Computed values

hexagonal Pt2Si3 in P63/mmc, hexagonal was studied in r2SCAN (remark: doubtful: two programs disagree under PBEsol), where its refractive index at 193 nm equals 1.999.

tetragonal HgPbSe in P4/nmm, tetragonal was studied in WC, where its refractive index at 193 nm equals 0.743 and its extinction coefficient at 193 nm equals 1.446.

hexagonal Ag6ZnGa in P-6m2, hexagonal (at 9 GPa) was studied in r2SCAN (remark: doubtful: two programs disagree under PBEsol), where its refractive index at 193 nm equals 1.123.

Ga4AlP5 in I-4m2 (at 1.5 GPa) was studied in TASK (remark: doubtful), where its refractive index at 193 nm equals 2.222.

Within PBEsol, monoclinic CdHfSi2O7 in C2, monoclinic (remark: doubtful: two programs disagree under PBEsol) is found to have a refractive index at 193 nm of 2.127.

Within r2SCAN, tetragonal Pd9InSn2 in P4/mmm, tetragonal (remark: doubtful: two programs disagree under PBEsol) is found to have a refractive index at 193 nm of 1.391.

Within PBEsol, K2CaPbCl6 in Fm-3m is found to have a refractive index at 193 nm of 2.166, an extinction coefficient at 193 nm of 1.170, a long-wavelength refractive index (mean over directions) of 1.713 and a birefringence (extraordinary less ordinary index) of 0.000.

Within PBEsol, orthorhombic GaB3N3P in Amm2, orthorhombic is found to have a refractive index at 193 nm of 1.425 and an extinction coefficient at 193 nm of 1.456.